## cesium rubidium manganese chloride CsRbMn2Cl6 (P63/mmc)
r²SCAN+U+rVV10 results
average Bader volume of Cs: 35.8 Å^3
average Bader volume of Rb: 28.6 Å^3
average Bader volume of Mn: 11.0 Å^3
average Bader volume of Cl: 30.1 Å^3

## lithium nickel ruthenium oxide Li4NiRuO6 (C2)
r²SCAN+U results
average Bader volume of Li: 2.9 Å^3
average Bader volume of Ni: 7.5 Å^3
average Bader volume of Ru: 9.5 Å^3
average Bader volume of O: 12.5 Å^3

## BaCm(PO4)2 (C2/c)
DFT (r2SCAN) results
average Bader volume of Ba: 23.9 Å^3
Bader basin volume averaged over Cm sites: 15.3 Å^3
average Bader volume of P: 2.7 Å^3
average Bader volume of O: 14.2 Å^3

## Ba2PuO2(AsO4)2 (C2/m)
r²SCAN+U results
average Bader volume of Ba: 25.5 Å^3
average Bader volume of Pu: 14.5 Å^3
average Bader volume of As: 8.0 Å^3
average Bader volume of O: 16.7 Å^3

## NaLi8NSe3 (Pm-3m)
DFT (r2SCAN) results
average Bader volume of Na: 8.2 Å^3
average Bader volume of Li: 3.6 Å^3
average Bader volume of N: 31.1 Å^3
average Bader volume of Se: 42.1 Å^3

## Tl2ZrI2Br4 (C2/m)
r²SCAN+rVV10 results
average Bader volume of Tl: 32.7 Å^3
average Bader volume of Zr: 13.0 Å^3
average Bader volume of I: 44.1 Å^3
average Bader volume of Br: 35.8 Å^3

## YRuIn3 (Pm-3m)
DFT (r2SCAN) results
average Bader volume of Y: 16.0 Å^3
average Bader volume of Ru: 22.4 Å^3
average Bader volume of In: 22.6 Å^3

## Tl3HCl4 (Pmn21)
r²SCAN+rVV10 results
average Bader volume of Tl: 30.5 Å^3
average Bader volume of H: 2.7 Å^3
average Bader volume of Cl: 30.5 Å^3

## barium tin sulfide BaSnS2 (Pnma)
r²SCAN+rVV10 results
average Bader volume of Ba: 26.6 Å^3
average Bader volume of Sn: 30.2 Å^3
average Bader volume of S: 31.3 Å^3

## LiTl2GeCl5 (Cmc21)
r²SCAN+rVV10 results
average Bader volume of Li: 3.7 Å^3
average Bader volume of Tl: 29.8 Å^3
average Bader volume of Ge: 16.9 Å^3
average Bader volume of Cl: 31.1 Å^3

## cesium praseodymium neodymium telluride Cs3PrNd2Te6 (C2/m)
r²SCAN+rVV10 results
average Bader volume of Cs: 40.5 Å^3
average Bader volume of Pr: 22.5 Å^3
average Bader volume of Nd: 21.8 Å^3
average Bader volume of Te: 51.2 Å^3

## MnNi4In (F-43m)
DFT (r2SCAN) results
average Bader volume of Mn: 11.8 Å^3
average Bader volume of Ni: 12.2 Å^3
average Bader volume of In: 15.7 Å^3